Simulation summary

According to PBE0-D3(BJ)//ωB97X-D3(BJ), the polar dissociation of an isolated SbO2(OH) molecule to SbO2⁺ and OH⁻ by electron impact (remark: not checked against measurements; a ground state's spin is unsure) has an Eth (thermochemical, 0 K) of 11.07 eV.

At the RPBE//r2SCAN+rVV10 level, the etch step *TiBr2 + *Br → TiBr3(g) (the Ti is an adatom, and takes Br from the terrace) on Ti(0001) with 0.8 Br/nm² on the terrace (simulation cell with a 1.19 nm² cross-section parallel to the surface) (remark: not checked against measurements; its electronic state is in doubt; other bonds change too; r2SCAN+rVV10's magnetism here may be an artefact; the open-shell product is less sure) shows an effective barrier including desorption, defined as the largest rise from any state to a later state of 3.78 eV.